Simulation summary

Y3IrAl3SnGe (P3), neutral Ge-on-Al antisite, 27-atom cell by r²SCAN => electronic DOS in a window of about ±0.4 eV centered on the Fermi energy 0.318 states/eV per atom
LaYMg2Cd4 (P4/mmm) by vdW-DF-cx => electronic DOS in a window of about ±0.4 eV centered on the Fermi energy 0.393 states/eV per atom
CeAl2Ge2 (P-3m1), (11-20) face, 8.5 Å thin film by GGA-PBEsol => E_surf 1.08 J/m²
BaMgPF (P4/nmm), neutral Mg vacancy, 64-atom cell by MS0 => total magnetic moment per cell 2 Bohr magnetons, largest single-site spin moment (m_max) 0.179 Bohr magnetons